Calculated properties

Experiment gives BP (cubic, F-43m) a density of 2.97 g/cm³.
Q: What does rev-vdW-DF2 give for hexagonal BP (space group P-6m2)?
A: The density is 2.176 g/cm³, the mean distance to the nearest neighbour is 1.853 Å, the lattice constant a is 3.210 Å, the lattice constant c is 7.147 Å and the mean distance from the P site to its 3 nearest neighbours is 1.853 Å.

Q: What does GGA-PBEsol give for Mo6O (space group P-31m)?
A: The density is 9.927 g/cm³, the mean distance to the nearest neighbour is 2.115 Å, the lattice constant a is 4.970 Å, the lattice constant c is 4.627 Å and the mean distance from the Mo site to its first shell of neighbours is 2.115 Å.

Task: estimate the DFT-LDA result for monoclinic Fe3CoPt8 (space group P2/m) (remark: not the ground state).
Answer: density 18.08 g/cm³, mean distance to the nearest neighbour 2.625 Å, lattice constant a 5.372 Å, lattice constant b 3.790 Å, lattice constant c 8.485 Å and β of the conventional cell 108.2 °

Task: estimate the GGA-PBEsol result for tetragonal Pb2GaNbO6 (space group P4/mmm).
Answer: density 8.930 g/cm³, mean distance to the nearest neighbour 2.109 Å, lattice constant a 3.971 Å, lattice constant c 7.935 Å and mean distance from the Ga site to its 6 nearest neighbours 1.991 Å